{"compound": "lone Cu adatom on the Mn-alloyed W(110) surface, with Mn in 25% of top-layer sites", "method": "transition-state theory on r2SCAN+rVV10 with PBEsol's prefactor", "remark": "not checked against measurements; the added element's arrangement is assumed", "hopping rate per path in the easiest direction at 25 °C [s⁻¹]": 240000, "hopping rate per path in the easiest direction at 100 °C [s⁻¹]": 5.9e+06, "hopping rate per path in the easiest direction at 250 °C [s⁻¹]": 2.2e+08, "hopping rate per path in the easiest direction at 400 °C [s⁻¹]": 1.7e+09}